{"compound": "GaIn5As4Sb2", "space_group": "C222, no. 21", "method": "DFT-PBEsol", "shear modulus (Hill average) [GPa]": 24.76, "Young's modulus (Hill average) [GPa]": 64.12, "highest zone-centre vibration of the computed cell [cm⁻¹]": 224.4, "Poisson's ratio (Hill average)": 0.295, "Vickers hardness (empirical estimate) [GPa]": 3.739, "longitudinal speed of sound in a polycrystal [km/s]": 3.892}
{"compound": "Mg2Y", "space_group": "P6/mmm", "method": "MACE-MPA-0 (machine-learned potential)", "shear modulus (Hill average) [GPa]": 25.56, "Young's modulus (Hill average) [GPa]": 61.95, "elastic constant C11 [GPa]": 87.89, "elastic constant C12 [GPa]": 23.56, "elastic constant C13 [GPa]": 18.14, "elastic constant C33 [GPa]": 44.95}
{"compound": "SrPt2Ag3", "space_group": "P6/mmm", "method": "SevenNet-l3i5 (machine-learned potential)", "shear modulus (Hill average) [GPa]": 34.34, "Young's modulus (Hill average) [GPa]": 90.90, "elastic constant C11 [GPa]": 109.8, "elastic constant C12 [GPa]": 59.76, "elastic constant C13 [GPa]": 66.53, "elastic constant C33 [GPa]": 198.1}
{"compound": "Cd2HgS2Se", "space_group": "I-4m2, no. 119", "method": "PET-OMAD-S (machine-learned potential)", "shear modulus (Hill average) [GPa]": 13.65, "Young's modulus (Hill average) [GPa]": 37.86, "elastic constant C11 [GPa]": 81.32, "elastic constant C12 [GPa]": 35.35, "elastic constant C13 [GPa]": 50.50, "elastic constant C33 [GPa]": 64.35}
{"compound": "NaK2IBr2", "space_group": "Immm, no. 71", "method": "PET-OMat-S (machine-learned potential)", "shear modulus (Hill average) [GPa]": 7.14, "Young's modulus (Hill average) [GPa]": 18.17, "highest zone-centre vibration of the computed cell [cm⁻¹]": 121.2, "energy of mixing from K2NaI3 and K2NaBr3 in the Immm structure [meV/atom]": 7.576, "Poisson's ratio (Hill average)": 0.272, "longitudinal speed of sound in a polycrystal [km/s]": 2.794}
{"compound": "Mg2CaSbAs", "space_group": "P3m1, no. 156", "method": "DFT (r2SCAN)", "shear modulus (Hill average) [GPa]": 33.72, "Young's modulus (Hill average) [GPa]": 82.17, "elastic constant C11 [GPa]": 95.97, "elastic constant C12 [GPa]": 33.12, "elastic constant C13 [GPa]": 24.26}
{"compound": "Ga6P3As2Sb", "space_group": "P3m1, no. 156", "method": "DFT-PBEsol", "shear modulus (Hill average) [GPa]": 43.10, "Young's modulus (Hill average) [GPa]": 107.5, "elastic constant C11 [GPa]": 134.4, "elastic constant C12 [GPa]": 45.39, "elastic constant C13 [GPa]": 30.63, "elastic constant C33 [GPa]": 155.2}
{"compound": "YZrN2 (yttrium zirconium nitride)", "space_group": "P4/mmm, no. 123", "method": "MACE-MPA-0 (machine-learned potential)", "shear modulus (Hill average) [GPa]": 132.5, "Young's modulus (Hill average) [GPa]": 327.0, "elastic constant C11 [GPa]": 384.0, "elastic constant C12 [GPa]": 136.6, "elastic constant C13 [GPa]": 101.1, "elastic constant C33 [GPa]": 398.5}
{"compound": "ordered Sn0.1Ge0.3Si0.6", "space_group": "R3m, no. 160", "method": "DFT-PBEsol", "shear modulus (Hill average) [GPa]": 46.93, "Young's modulus (Hill average) [GPa]": 117.0, "elastic constant C11 [GPa]": 141.3, "elastic constant C12 [GPa]": 48.84, "elastic constant C13 [GPa]": 36.94, "elastic constant C33 [GPa]": 163.4}
{"compound": "SnHfGe2O8", "space_group": "Imm2, no. 44", "method": "PET-MAD-S 1.6 (machine-learned potential)", "shear modulus (Hill average) [GPa]": 108.7, "Young's modulus (Hill average) [GPa]": 279.3, "Poisson's ratio (Hill average)": 0.285, "longitudinal speed of sound in a polycrystal [km/s]": 7.049, "transverse speed of sound in a polycrystal [km/s]": 3.864, "elastic Debye temperature [K]": 579.4}
{"compound": "GaVO4 (gallium vanadium oxide)", "space_group": "Cmcm, no. 63", "method": "PET-OMAD-S (machine-learned potential)", "shear modulus (Hill average) [GPa]": 57.62, "Young's modulus (Hill average) [GPa]": 144.7, "highest zone-centre vibration of the computed cell [cm⁻¹]": 941.8, "Poisson's ratio (Hill average)": 0.256, "longitudinal speed of sound in a polycrystal [km/s]": 6.288, "transverse speed of sound in a polycrystal [km/s]": 3.600}
{"compound": "Ga3BN2P2", "space_group": "P-4m2, no. 115", "method": "PET-OMAD-S (machine-learned potential)", "shear modulus (Hill average) [GPa]": 77.46, "Young's modulus (Hill average) [GPa]": 196.1, "elastic constant C11 [GPa]": 232.8, "elastic constant C12 [GPa]": 72.46, "elastic constant C13 [GPa]": 106.6, "elastic constant C33 [GPa]": 220.7}